Calculated properties

When La2O2Se (lanthanum oxyselenide) (space group P-3m1, trigonal) (+0.5% biaxial strain parallel to (10-10)) is calculated with PBEsol, the lowest optical-branch frequency at the BZ center (negative for an imaginary mode) is 103.2 cm⁻¹, the mean electronic dielectric constant ε_∞ is 5.737 and the directionally averaged long-wavelength refractive index is 2.395.

We ran r2SCAN on NiCa2As2O8 (space group C2/m, monoclinic) and found that its net magnetization is 0.00 μ_B/atom.

We ran PBE on HfN (hafnium mononitride) (space group P63/mmc, hexagonal) and found that its density of states N(E) averaged over approximately E_F ± 0.2 eV is 0.352 states/eV per atom and its Fermi velocity averaged over the Fermi surface is 5.797 10⁵ m/s.

When VTa3O10 (space group Pm, monoclinic) is calculated with PBEsol, the ΔE_f is -2.72 eV/atom.

When CsSi3VO9 (space group P-6c2, hexagonal) is calculated with PBE+U, the atomic volume is 14.3 Å³/atom.

When ordered Mg0.5Zn0.5Se (space group P63mc, hexagonal) is calculated with PBEsol+D3(BJ), the ΔE_f is -0.84 eV/atom.

When Si5C7 (space group Amm2, orthorhombic) (at a pressure of 1 GPa) is calculated with rev-vdW-DF2 (remark: doubtful), the density of states N(E) averaged over approximately E_F ± 0.4 eV is 0.174 states/eV per atom.

When AlBiSb2 (space group P-4m2, tetragonal) is calculated with r2SCAN+rVV10 (remark: doubtful: the cell is unstable against strain in DFT), the single-crystal elastic constant C11 is 55.59 GPa, the single-crystal elastic constant C12 is 28.79 GPa, the single-crystal elastic constant C13 is 40.20 GPa, the single-crystal elastic constant C33 is 70.44 GPa and the single-crystal elastic constant C44 is -27.41 GPa.

When In2GeSnO7 (space group Cm, monoclinic) is calculated with PBEsol, the hole effective mass (harmonic mean over directions) is 1.987 m₀.

When LiPSe2 (space group Cc, monoclinic) is calculated with PBE, the elastic-constant Debye temperature T_D is 224.9 K.

When ordered Hf0.25Ti0.75N (space group Cmmm, orthorhombic) (+1% biaxial strain parallel to (001)) is calculated with AM05, the density of states N(E) averaged over approximately E_F ± 0.2 eV is 0.431 states/eV per atom.

We ran r2SCAN on ordered TlTa0.5Nb0.5O3 (space group P4/mmm, tetragonal) (remark: doubtful: the gap is so narrow that the bands may be inverted) and found that its average electron effective mass is 0.44 m₀.